Formula & Space group & Functional & Remark & Energy of mixing ΔE$_{mix}$ (reference states: Lu$_{2}$CAt$_{2}$ and In$_{2}$CAt$_{2}$, both in space group P$\bar{3}$m1) [meV per atom] \\
\hline
Lu$_{4}$In$_{2}$C$_{3}$At$_{6}$ & C2/m, monoclinic & PET-MAD-S 1.6 (machine-learned potential) & doubtful: it includes the strain energy of another functional's geometry & -18.53 \\